At the ωB97X-D3(BJ) level, the addition reaction WOCl4 + H2O → W(OH)2Cl4 in the gas phase shows a W Hirshfeld charge (first reactant) of 0.69 e, a H–O bond length (reacting bond, second reactant) of 0.96 Å and a BO_Mayer(H–O) of the reacting bond in reactant 2 of 1.00.
At the ωB97X-D3(BJ) level, the addition reaction WO2Cl2 + BH3 → WH(O)(BH2O)Cl2 in the gas phase shows a W Hirshfeld charge (first reactant) of 0.78 e, a B–H bond length (reacting bond, second reactant) of 1.20 Å, a BO_Mayer(B–H) of the reacting bond in reactant 2 of 0.98 and a q_Hirshfeld(B) in reactant 2 of 0.18 e.
At the ωB97X-D3(BJ) level, the gas-phase oxidative addition W(CO)5 + N2H4 → W(NH2)2(CO)5 shows a W Hirshfeld charge (first reactant) of 0.13 e, a length of the N-N bond of the second reactant that undergoes reaction of 1.42 Å, a N–N Mayer BO (reacting bond of reactant 2) of 1.08 and a Hirshfeld partial charge on N at the reaction site of the second reactant of -0.23 e.